- As_Ga centre near the interface of Al2O3-capped In0.5Ga0.5As(110), 0.9 Å into the In0.5Ga0.5As from interface 2, the lower (110) face of In0.5Ga0.5As against Al2O3, at a site bonded to 3 As + 1 O: r²SCAN (remark: one site in one model; includes a wider rearrangement of the stack; not converged with the cell's size; the same calculation in HSE06 missed its lab check) defect effective U parameter centered on charge state -1 0.69 eV
- perovskite BaZrO3 with 1 Y and 1 Nb both substituting for Zr per 8 formula units, lowest arrangement found, stress-free, space group P4/m: r2SCAN+rVV10 (remark: not checked against measurements) avg. bond distance for Y 2.210 Å, min. Y bond length 2.190 Å, ECN of Y 6, maximum displacement of yttrium atoms from their ideal sites 0.00 Å, maximum displacement of oxygen atoms from their ideal sites 0.30 Å